First-principles data

Mg and Hf co-doped wurtzite AlN (8.33% and 8.33% of cation sites, respectively), stress-free, one quasi-random Al40Mg4Hf4N48 cell, single domain | DFT (PBEsol) (remark: not checked against measurements) | elastic constant C11 333 GPa | elastic constant C12 138 GPa | elastic constant C13 115 GPa | elastic constant C33 278 GPa | elastic constant C44 100 GPa